- yttrium vanadium oxide (YVO<sub>3</sub>) in Pnma: r²SCAN bulk modulus B<sub>0</sub> 199 GPa
- Ba<sub>2</sub>AsI in R-3m: diffusion Monte Carlo on cohesion (with LDA's fixed nodes) atomisation energy per atom calculated with diffusion QMC 3.81 eV per atom
- ZnSiN<sub>2</sub> in P4<sub>1</sub>2<sub>1</sub>2: AFQMC on the volume (with the RPA's size correction) AFQMC bulk modulus 206 GPa, AFQMC atomic volume 10.70 Å³ per atom, ΔV/V (AFQMC − DFT) 0.8 %
- indium tungsten oxide (In<sub>3</sub>WO<sub>6</sub>) in Cm: r²SCAN average volume per atom 16.3 Å³ per atom
- LiBa4MnW2O12 in P3m1: r2SCAN+U density ρ 6.96 g cm⁻³, E<sub>hull</sub> (compound itself excluded from the hull) 37 meV per atom
- Ru2FeAl in P4/mmm: r²SCAN magnetization M 0.00 μB/atom
- ThAgNTe in P4/nmm: AFQMC on the volume (with the RPA's size correction) AFQMC atomic volume 21.85 Å³ per atom, ΔV/V (AFQMC − DFT) -1.5 %, AFQMC bulk modulus 79 GPa
- lanthanum cobalt sulfide (La<sub>2</sub>Co<sub>2</sub>S<sub>5</sub>) in P2<sub>1</sub>/c: r2SCAN+rVV10 computed band gap 0.00 eV
- cadmium zinc telluride (CdZn<sub>4</sub>Te<sub>5</sub>) in I-4m2, light: lamp, lifetime: 1, gap: HSE06, bands: semilocal: a photovoltaic cell's simulation (drift-diffusion, with HSE06's gap and AMSET on r2SCAN's bands) power conversion efficiency under lamp illumination 31.0 %, open-circuit voltage under lamp illumination 0.88 V, short-circuit current per unit incident power under lamp illumination 448 mA/W, FF under lamp light 79 %
- ZrFe<sub>2</sub>Cu intermetallic in Cmcm: r²SCAN computed band gap 0.00 eV
- sodium nickel aluminum oxide (Na<sub>9</sub>Ni<sub>7</sub>Al<sub>12</sub>O<sub>36</sub>) in Amm2: r²SCAN density ρ 3.80 g cm⁻³, E<sub>hull</sub> (compound itself excluded from the hull) 64 meV per atom, cohesive energy E<sub>c</sub> 5.17 eV per atom
- Ge<sub>2</sub>NbO<sub>6</sub> in P2<sub>1</sub>/c: r²SCAN computed direct band gap 3.55 eV
- calcium niobium sulfide (CaNb<sub>2</sub>S<sub>6</sub>) in P-1: r²SCAN magnetization M 0.00 μB/atom
- rubidium copper chloride (Rb<sub>3</sub>Cu<sub>2</sub>Cl<sub>9</sub>) in R-3c: HSE06 computed direct band gap 1.76 eV
- sodium titanium fluoride (Na<sub>2</sub>Ti<sub>3</sub>F<sub>8</sub>) in C2/m: r2SCAN+U (remark: the magnetic order is undecided) magnetization M 0.15 μB/atom
- ruthenium niobium oxide (RuNb<sub>2</sub>O<sub>7</sub>) in P2<sub>1</sub>/c: r2SCAN+rVV10 density ρ 5.81 g cm⁻³, E<sub>hull</sub> (compound itself excluded from the hull) 25 meV per atom, cohesive energy E<sub>c</sub> 6.42 eV per atom, DOS at E<sub>F</sub> 0.10 per eV per atom
- Fe<sub>3</sub>Ru<sub>3</sub>Ag intermetallic in P3m1: r²SCAN formation energy from the elements 0.17 eV per atom
- ScFe4Al8 in I4/mmm: r²SCAN (remark: not an altermagnet) spin polarisation of the current along its most favourable direction 0.00 %, maximum altermagnetic spin splitting 0.00 eV, mean altermagnetic spin-splitting energy ⟨ΔE⟩ 0.000 eV
- Ta<sub>4</sub>AlK<sub>3</sub>Si<sub>2</sub>O<sub>17</sub> in C2/m: HSE06 computed direct band gap 3.99 eV
- calcium nickel zinc phosphide (Ca<sub>2</sub>NiZn<sub>2</sub>P<sub>3</sub>) in P6<sub>3</sub>/mmc: r²SCAN bulk modulus B<sub>0</sub> 81 GPa
- AlBO<sub>3</sub> in C2/m: r²SCAN formation energy from the elements -2.82 eV per atom
- SrGaSn<sub>5</sub> intermetallic in Cmc2<sub>1</sub>: r²SCAN formation energy from the elements -0.19 eV per atom
- SnAt<sub>2</sub> in P-3m1: r²SCAN shear modulus G 6 GPa, Young's modulus (Y) 15 GPa
- GeIrO3 in P-3m1: r²SCAN formation energy from the elements -1.05 eV per atom